First-principles data

According to r²SCAN+rVV10, hydroxylated bixbyite Y2O3(111), with 3.1 bridging OH per nm², after replacing 3.1 OH per nm² by Cl (1.94 nm² cell) (remark: from a provisional projection) has a mean Cl-Y ICOHP for added Cl bonded to 3 Y of -2.29 eV and a mean ICOBI per Cl–Y bond, added Cl with 3 Y neighbours of 0.33.